Crystal; System; Method; Remark; Result
HF2⁻-mediated Si–O bond scission in the SiO2 model cluster Si(OSiH3)2Cl-OSiH3 in water; extra explicit waters: 3, etchant: 1 M, mechanism: associative; r²SCAN-D4/SMD//B3LYP-D4; this method missed its lab check; "Gibbs energy of the reactant complex relative to the separated reactants (25 °C) 30.9 kJ/mol; Gibbs energy of the first transition state relative to the separated reactants (Si-F forms, 25 °C) 36.4 kJ/mol; Gibbs energy of the first intermediate relative to the separated reactants (adduct, 25 °C) 13.3 kJ/mol; Gibbs energy of the second intermediate relative to the separated reactants (adduct, 25 °C) 32.8 kJ/mol; Gibbs energy of the third transition state relative to the separated reactants (Si-O breaks, 25 °C) 46.7 kJ/mol; Gibbs energy of the product complex relative to the separated reactants (25 °C) -6.3 kJ/mol"
the aqueous cleavage of the Si-N bond of Si(NH2)2F-NHSiH3 (a cluster model of silicon nitride) by H3PO4; 2 further explicit waters, etchant at 1 mol/L, associative path; PBE0-D3(BJ)/SMD//B3LYP-D4; this method missed its lab check; "Gibbs energy of the reactant complex relative to the separated reactants (25 °C) -7.3 kJ/mol; Gibbs energy of the first transition state relative to the separated reactants (Si-O forms, 25 °C) 2.8 kJ/mol; Gibbs energy of the first intermediate relative to the separated reactants (adduct, 25 °C) -44.8 kJ/mol; Gibbs energy of the second transition state relative to the separated reactants (2 H transfers, 25 °C) -39.2 kJ/mol; Gibbs energy of the second intermediate relative to the separated reactants (adduct, 25 °C) -65.8 kJ/mol; Gibbs energy of the third transition state relative to the separated reactants (Si-O forms, 25 °C) -42.7 kJ/mol"